First-principles data

crystal & symmetry & method & ε$_{1}$ at 633 nm & imaginary permittivity ε″ at 633 nm \\
\hline
tetragonal NiAgAu & P4/nmm & r2SCAN meta-GGA & -13 & 13 \\
cubic CePt$_{3}$ & Pm$\bar{3}$m & r2SCAN meta-GGA & 27 & 18 \\